Crystal	Space group	Case	Theory	Remark	Energy per atom relative to the bulk crystal at 0 K [eV atom⁻¹]	Excess energy normalized by the nominal surface area at 0 K [J/m2]
hexagonal Co	P63/mmc, hexagonal	self-supporting film (orientation (0001), thickness 2.97 nm), 15 atomic layers	r²SCAN on rescaled PBEsol geometries	not checked against measurements	0.097	2.19